Computed values

Task: estimate the r2SCAN+rVV10 result for the reaction SiH4(g) + NH2* → NH(SiH3)* + H2(g) (exchange with a surface group; the two bonds swap partners) at a surface Al atom on otherwise clean AlN(10-10) surface (neighbouring N site occupied by H, cell area 1.23 nm²) (remark: other bonds change too).
Answer: length of the new Si-N bond in the product 1.68 Å